orthorhombic Pmc2₁ MgZnO₂ with Sb at 1.3×10²¹ cm⁻³ on 6.25% of Mg sites, ordered alloy host, neutral dopants in a periodic supercell, lattice fixed at undoped r2SCAN values, Cs site, without spin-orbit coupling by LAK on r²SCAN geometries (remark: not checked against measurements; another form is close in energy, and other methods may prefer it) => band-unfolding weight on the Fermi surface 66 %, Sb-projected weight of the band at EF 15 %, host band weight on the substitution site before doping (at the Fermi surface) 0.6 %
2H-phase WSe₂ (P63/mmc) with 6.25% substitution of Br for Se (dopant density 2.0×10²¹ cm⁻³), ordered uncharged dopants in a bulk layered crystal, r2SCAN+rVV10-optimized lattice of the undoped material, spin-orbit effects ignored by TASK on r²SCAN+rVV10 geometries (remark: not checked against measurements; the band is ill-defined at some k-points) => band-unfolding weight on the Fermi surface 66 %, Br-projected weight of the band at EF 3.6 %, host band weight on the substitution site before doping (at the Fermi surface) 2.3 %
2H-WS₂ (P63/mmc) substitutionally doped with nitrogen to 3.7×10²⁰ cm⁻³ (1% of the sulfur sites), ordered uncharged dopants in a bulk layered crystal, r2SCAN+rVV10-optimized lattice of the undoped material, spin-orbit effects ignored by TASK on r²SCAN+rVV10 geometries (remark: not checked against measurements) => band-unfolding weight on the Fermi surface 55 %, N-projected weight of the band at EF 8.6 %, host band weight on the substitution site before doping (at the Fermi surface) 0.3 %
Cu-doped ZnSe (F-43m, 6.25% of Zn sites substituted, 1.4×10²¹ cm⁻³), periodically doped with neutral impurities, r2SCAN cell parameters from before doping, excluding SOC by HSE06 on r²SCAN geometries (remark: not checked against measurements) => band-unfolding weight on the Fermi surface 68 %, Cu-projected weight of the band at EF 19 %, host band weight on the substitution site before doping (at the Fermi surface) 1.2 %